monoclinic In2GaAlO6 [Cm], +1% biaxial strain in the (001) plane by DFT-PBE => lattice constant a 12.75 Å, lattice constant b 3.271 Å, lattice constant c 6.017 Å, density 5.659 g/cm³, mean distance to the nearest neighbour 1.934 Å, shortest distance from Ga to its first shell of neighbours 1.940 Å
tetragonal Ti5Se4 [I4/m], +0.75% biaxial strain in the (001) plane by DFT-r2SCAN => lattice constant a 9.752 Å, lattice constant c 3.481 Å, density 5.569 g/cm³, mean distance to the nearest neighbour 2.601 Å, shortest distance from Ti to its first shell of neighbours 2.589 Å, longest distance from Ti to its first shell of neighbours 2.856 Å